Simulation summary

formula; space group; case; method; surface energy γ [J/m^2]
Cs2Hf7O15; C2/m; (110) surface; DFT (r2SCAN); 0.88